At the r2SCAN+rVV10 level, the (111) surface of Pt3In8 (Pm-3m) shows a work function of 3.95 eV.
According to r2SCAN+rVV10, the (112) surface of Nb3Au2 (I4/mmm) has a work function of 4.41 eV.
According to DFT (PBE), the (110) surface of CeZr3 (Pm-3m) has a work function of 2.83 eV.
According to DFT (r2SCAN), the (110) surface plane of BaAuGa (P213, no. 198) has a work function of 2.34 eV.
At the DFT (r2SCAN) level, the (111) surface plane of HfSi2 (Fddd, no. 70) shows a work function of 4.42 eV. In experiments on HfSi2 (Cmcm), the work function is 4.51 eV (298 K).
At the DFT (PBE) level, the (111) surface plane of CsCl-type YIr shows a work function of 3.49 eV.
At the DFT (r2SCAN) level, the (111) surface plane of C15 Laves phase BaPt2 shows a work function of 2.42 eV.
According to DFT (PBE), the (0001) surface of Ba2Ir (P-3m1) has a work function of 1.95 eV.